Calculated properties

LAK on r2SCAN geometries run on a-In-Zn-O (cation ratio In:Zn = 5:1), Zn atom (bonded to 5 O; 2.52 Å from the defect) at interstitial H (charge -1; as a hydroxyl; nearest metals Zn at 2.5 Å, In at 2.6 Å, In at 2.8 Å, In at 2.9 Å and In at 2.9 Å) (remark: such values missed their lab check; a learned potential made the glass; it may ionize in a larger cell; metals trap two of the electrons, and in HSE06 such forms are almost never as stable as charge +1; includes a lasting rearrangement of the glass; the sign means little, as η is near 1) finished: quadrupole coupling C_Q of ⁶⁷Zn = -13.2 MHz
r²SCAN run on low-density a-InGaZnO4 model with ρ = 5.53 g·cm⁻³, Zn atom (bonded to 4 O at 1.91 to 2.09 Å), defect-free, quenched sample 8 (remark: such values missed their lab check; a learned potential made the glass) finished: quadrupole coupling C_Q of ⁶⁷Zn = 20.0 MHz, field-gradient asymmetry η = 0.32
LAK on r2SCAN geometries run on amorphous In-Ga-Zn-O (In:Ga:Zn = 5:1:6), Zn atom (bonded to 4 O; 2.61 Å from the defect) at interstitial H (charge +1; as a hydroxyl; nearest metals Zn at 2.6 Å, Zn at 2.6 Å, In at 2.6 Å, Zn at 2.8 Å and Zn at 2.8 Å) (remark: such values missed their lab check; a learned potential made the glass; includes a lasting rearrangement of the glass) finished: quadrupole coupling C_Q of ⁶⁷Zn = -20.4 MHz
HSE06 on r2SCAN geometries run on amorphous In-Ga-Zn-O (In:Ga:Zn = 2:1:1), Zn atom (bonded to 4 O; 3.19 Å from the defect) at an O vacancy holding one H (charge +1; as H on metal; the missing O was bonded to 2 Ga and 1 Zn; nearest metals Ga at 1.9 Å, Zn at 1.9 Å, Ga at 2.4 Å, Ga at 2.4 Å and Ga at 3.4 Å) (remark: such values missed their lab check; a learned potential made the glass) finished: quadrupole coupling C_Q of ⁶⁷Zn = -5.0 MHz
HSE06 on r2SCAN geometries run on amorphous In-Ga-Zn-O (In:Ga:Zn = 4:2:3), Zn atom (bonded to 4 O at 1.92 to 2.06 Å), defect-free, quenched sample 3 (remark: such values missed their lab check; a learned potential made the glass) finished: quadrupole coupling C_Q of ⁶⁷Zn = 19.6 MHz
r²SCAN run on amorphous In-Ga-Zn-O (In:Ga:Zn = 1:1:4), Zn atom (bonded to 4 O; 3.87 Å from the defect) at interstitial H (charge -1; as a hydroxyl; nearest metals Zn at 2.2 Å, Zn at 2.7 Å, In at 2.7 Å, Zn at 2.7 Å and Zn at 2.8 Å) (remark: such values missed their lab check; a learned potential made the glass; it may ionize in a larger cell; metals trap two of the electrons, and in HSE06 such forms are almost never as stable as charge +1) finished: quadrupole coupling C_Q of ⁶⁷Zn = 21.5 MHz, field-gradient asymmetry η = 0.80
HSE06 on r2SCAN geometries run on a-Ga-Zn-O (cation ratio Ga:Zn = 1:5), Zn atom (bonded to 4 O; 3.47 Å from the defect) at interstitial H (charge +1; as a hydroxyl; nearest metals Ga at 2.3 Å, Zn at 2.6 Å, Ga at 2.7 Å, Zn at 2.9 Å and Zn at 3.1 Å) (remark: such values missed their lab check; a learned potential made the glass) finished: quadrupole coupling C_Q of ⁶⁷Zn = -25.4 MHz
HSE06 on r2SCAN geometries run on amorphous In-Zn oxide (In:Zn = 1:5), Zn atom (bonded to 4 O; 3.61 Å from the defect) at an O vacancy (charge +2; the missing O was bonded to 2 In and 2 Zn; nearest metals In at 1.8 Å, Zn at 2.2 Å, Zn at 2.5 Å, In at 2.9 Å and Zn at 3.2 Å) (remark: such values missed their lab check; a learned potential made the glass) finished: quadrupole coupling C_Q of ⁶⁷Zn = -12.9 MHz
r²SCAN run on amorphous In-Zn oxide (In:Zn = 1:3), Zn atom (bonded to 4 O; 3.06 Å from the defect) at an O vacancy (charge 0; the missing O was bonded to 2 In and 1 Zn; nearest metals Zn at 1.6 Å, In at 1.9 Å, In at 2.3 Å, Zn at 2.7 Å and Zn at 3.1 Å) (remark: such values missed their lab check; a learned potential made the glass; it may ionize in a larger cell) finished: quadrupole coupling C_Q of ⁶⁷Zn = -27.2 MHz, field-gradient asymmetry η = 0.48
LAK on r2SCAN geometries run on a-Ga-Zn-O (cation ratio Ga:Zn = 1:1), Zn atom (bonded to 4 O; 2.59 Å from the defect) at interstitial H (charge -1; as a hydroxyl; nearest metals Ga at 2.5 Å, Ga at 2.5 Å, Zn at 2.5 Å, Zn at 2.6 Å and Zn at 2.8 Å) (remark: such values missed their lab check; a learned potential made the glass; metals trap two of the electrons, and in HSE06 such forms are almost never as stable as charge +1) finished: quadrupole coupling C_Q of ⁶⁷Zn = 24.8 MHz
LAK on r2SCAN geometries run on a-Ga-Zn-O (cation ratio Ga:Zn = 1:2), Zn atom (bonded to 4 O; 2.94 Å from the defect) at an O vacancy holding one H (charge -1; as H on metal; the missing O was bonded to 1 Ga and 3 Zn; nearest metals Zn at 1.5 Å, Zn at 1.6 Å, Zn at 1.8 Å, Zn at 2.0 Å and Zn at 3.3 Å) (remark: such values missed their lab check; a learned potential made the glass; metals trap two of the electrons, and in HSE06 such forms are almost never as stable as charge +1) finished: quadrupole coupling C_Q of ⁶⁷Zn = 27.4 MHz
LAK on r2SCAN geometries run on amorphous In-Ga-Zn-O (In:Ga:Zn = 5:1:3), Zn atom (bonded to 4 O; to 5 O without the defect; 2.50 Å from the defect) at an O vacancy (charge 0; the missing O was bonded to 2 In, 1 Ga and 1 Zn; nearest metals In at 1.6 Å, In at 2.0 Å, Zn at 2.5 Å, Ga at 2.8 Å and Zn at 3.6 Å) (remark: such values missed their lab check; a learned potential made the glass; the sign means little, as η is near 1) finished: quadrupole coupling C_Q of ⁶⁷Zn = -20.1 MHz
HSE06 on r2SCAN geometries run on amorphous In-Ga-Zn-O (In:Ga:Zn = 2:1:2), Zn atom (bonded to 4 O; 3.29 Å from the defect) at an O vacancy holding one H (charge -1; as H on metal; the missing O was bonded to 2 In and 2 Zn; nearest metals Zn at 2.0 Å, In at 2.1 Å, In at 2.3 Å, Zn at 2.4 Å and Ga at 2.7 Å) (remark: such values missed their lab check; a learned potential made the glass; it may ionize in a larger cell; metals trap two of the electrons, and in HSE06 such forms are almost never as stable as charge +1) finished: quadrupole coupling C_Q of ⁶⁷Zn = 19.8 MHz
HSE06 on r2SCAN geometries run on amorphous In-Ga-Zn oxide (In:Ga:Zn = 1:3:2), Zn atom (bonded to 4 O; 2.50 Å from the defect) at interstitial H (charge +1; as a hydroxyl; nearest metals Zn at 2.5 Å, In at 2.7 Å, Zn at 2.8 Å, Ga at 3.0 Å and Zn at 3.0 Å) (remark: such values missed their lab check; a learned potential made the glass) finished: quadrupole coupling C_Q of ⁶⁷Zn = -18.0 MHz
HSE06 on r2SCAN geometries run on amorphous In-Zn oxide (In:Zn = 1:1), Zn atom (bonded to 4 O; 3.26 Å from the defect) at an O vacancy holding one H (charge +1; as H on metal; the missing O was bonded to 3 In and 1 Zn; nearest metals In at 2.0 Å, In at 2.3 Å, In at 2.5 Å, Zn at 2.6 Å and Zn at 2.6 Å) (remark: such values missed their lab check; a learned potential made the glass) finished: quadrupole coupling C_Q of ⁶⁷Zn = -20.6 MHz
r2SCAN with semicore states run on amorphous In-Ga-Zn-O (In:Ga:Zn = 1:1:2), Zn atom (bonded to 5 O at 2.00 to 2.25 Å), defect-free, quenched sample 4 (remark: such values missed their lab check; a learned potential made the glass) finished: quadrupole coupling C_Q of ⁶⁷Zn = -9.5 MHz